Task: estimate the LDA result for In₄Se₃S₃ [Cm] (remark: doubtful: it includes the strain energy of another functional's geometry).
Answer: ΔE_mix vs. Cm In₂S₃ and Cm In₂Se₃ 6.501 meV per atom